Simulation summary

r2SCAN meta-GGA gives an O atom (bonded to 2 In, 1 Ga and 1 Zn; 3.27 Å from the defect) at an O vacancy holding one H (charge +1; as H on metal; the missing O was bonded to 3 In and 1 Zn; nearest metals In at 2.1 Å, In at 2.3 Å, In at 2.4 Å, Zn at 2.4 Å and Zn at 3.0 Å) in amorphous InGaZnO4 (remark: such values missed their lab check; a learned potential made the glass) a quadrupole coupling C_Q of ¹⁷O of -2.90 MHz and a field-gradient asymmetry η of 0.63.